At the r²SCAN+rVV10 level, AgGaGe2Se6 [Cc] shows an electron density-of-states effective mass of 2.0 m_0, a NC (300 K) of 7e+19 cm⁻³, an energy distance from the lowest conduction band to the next of 0.15 eV, a hole effective mass of 5.4 m_0, a m*_DOS,h of 9.6 m_0 and an effective valence band density of states (300 K) of 7.4e+20 cm⁻³.